When V_Ga–Mg_Ga in GaN (net spin moment: 2 μB for charge -2, 1 μB for charge -3) is calculated with DD-r2SCAN (remark: the pair isn't bound at some charges; such barriers missed their lab check, and real ones can be far lower), the electron capture barrier Eb (classical, CCD, initial charge state q = -2) is 0.10 eV, the electron capture barrier from Marcus theory (initial charge state -2) is 0.12 eV and the non-radiative hole-capture barrier by Marcus theory, starting from charge state -3 is 1.31 eV.

When a Hg_Ti center in rutile TiO2 (overall spin moment 0 μB when the defect charge is 0, 1 μB when it is -1, metastable arrangement when it is 0) is calculated with HSE (remark: one charge is never the lowest (negative U); depends on the cell's size; the host also self-traps holes; such barriers missed their lab check, and real ones can be far lower), the classical barrier for hole capture at charge state -1 (configuration-coordinate diagram) is 0.00 eV and the non-radiative hole-capture barrier by Marcus theory, starting from charge state -1 is 0.01 eV.

When V_Si–B_C in 4H-SiC (hk configuration, Si(h) and C(k) sites, total magnetic moment 0 μ_B for q = +3 and 1 μ_B for q = +2) is calculated with r²SCAN (remark: it has rearranged away from the named sites; the spin is unsure; may be a broken-symmetry spin state; one charge is never the lowest (negative U); such barriers missed their lab check, and real ones can be far lower), the classical barrier for hole capture at charge state +2 (configuration-coordinate diagram) is 0.00 eV and the non-radiative hole-capture barrier by Marcus theory, starting from charge state +2 is 0.00 eV.

We ran HISS on a K_Ga center in beta-Ga2O3 [C2/m, #12] (at the Ga site with 6 O neighbors (average distance 2.00 Å), spin moment 1 μB in the -1 charge state and 0 μB in the -2 charge state) (remark: one charge is never the lowest (negative U); such barriers missed their lab check, and real ones can be far lower) and found that its electron capture barrier Eb (classical, CCD, initial charge state q = -1) is 0.53 eV and its electron capture barrier from Marcus theory (initial charge state -1) is 0.61 eV.

When Mn on In's site in bixbyite In2O3 [Ia-3] (on the In site with 6 O neighbours at a mean 2.19 Å, net spin 3 μB at charge +1 and 4 μB at charge 0, in a metastable form at charge +1) is calculated with r²SCAN (remark: the host also self-traps holes; from an extrapolated curve; such barriers missed their lab check, and real ones can be far lower), the classical barrier for hole capture at charge state 0 (configuration-coordinate diagram) is 0.03 eV and the non-radiative hole-capture barrier by Marcus theory, starting from charge state 0 is 0.02 eV.